Li<sub>2</sub>CaPbBr<sub>6</sub> (#146); DFT (PBEsol); ε<sub>s</sub> 11.2
In<sub>3</sub>Al<sub>2</sub>As<sub>4</sub>Sb (#160); DFT (PBEsol); mean atomic volume 27.2 Å3/atom
CuAg (#227); DFT-LDA (remark: without LO-TO splitting); maximum zone-center phonon frequency (no LO-TO splitting) 299 1/cm
CaAl<sub>2</sub>Se<sub>4</sub> (#97); optB88-vdW (remark: doubtful); electron band mass 0.39 m_0
AgSn<sub>2</sub> (#166); WC; near-Fermi-level density of states (DOS, window half-width ≈ 0.2 eV) 0.528 states/eV per atom
AgAl<sub>4</sub> (#166), -2% uniaxial strain along [11-20]; DFT (PBEsol); mean atomic volume 16.1 Å3/atom
NiBiIn<sub>4</sub> (#123); r2SCAN+rVV10; mean atomic volume 24.9 Å3/atom
LiAgO (Cmmm); r2SCAN-L; near-Fermi-level density of states (DOS, window half-width ≈ 0.4 eV) 0.102 states/eV per atom
MgZnP (#12); DFT (PBEsol); K<sub>0</sub> 65 GPa
La<sub>3</sub>Bi<sub>6</sub>SbAs<sub>2</sub> (#12), +1% biaxial strain in the (010) plane, other dimensions held; DFT-LDA; computed band gap 0.00 eV
CaRhAg (Imma); DFT-LDA; near-Fermi-level density of states (DOS, window half-width ≈ 0.2 eV) 0.754 states/eV per atom
RbMgAuSe<sub>2</sub> (#13); DFT (PBEsol) (remark: doubtful: it relaxed to a cell whose proportions differ from the given one's by over 8%); mean atomic volume 27.4 Å3/atom
LaLuV<sub>2</sub>O<sub>8</sub> (#119); DFT-LDA (remark: doubtful: it includes the strain energy of another functional's geometry); heat of formation -3.28 eV/atom
Au<sub>2</sub>InAlS<sub>2</sub>Se<sub>2</sub> (#5), -1% biaxial strain in the (010) plane; DFT (PBEsol) (remark: doubtful: two programs disagree under PBEsol); computed lowest direct bandgap 1.669 eV
In<sub>2</sub>GeBi<sub>2</sub> (#12); DFT-LDA (remark: doubtful: it includes the strain energy of another functional's geometry); heat of formation 0.10 eV/atom
RbAsCl<sub>2</sub>F<sub>2</sub> (#5); WC; computed band gap 4.24 eV
NaCl-type BaO; hybrid DFT (HSE06); computed band gap 3.28 eV; vs expt.: band gap 3.8 eV
Fe2CoPt6Ni3 (C2/m); optPBE-vdW; net magnetization 1.06 μB/atom
Sc<sub>4</sub>SiSeS<sub>2</sub> (#10); DFT (PBEsol); mean atomic volume 18.4 Å3/atom
Pd2NiIn4 (R-3m); rMS-RPBEl (remark: doubtful: it includes the strain energy of another functional's geometry); heat of formation -0.25 eV/atom
VSi (Pnma); optB88-vdW (remark: doubtful: it includes the strain energy of another functional's geometry); heat of formation -0.30 eV/atom
LaAu<sub>4</sub>Ag<sub>2</sub> (#139); SG4; computed band gap 0.00 eV
Hg<sub>3</sub>ZnS<sub>2</sub>Te<sub>2</sub> (#25); DFT-LDA; mean atomic volume 27.4 Å3/atom
Sc<sub>2</sub>Ru<sub>3</sub>Ga (#65); HSE12s; softest optical mode frequency at q = 0 (negative if unstable) 120.8 1/cm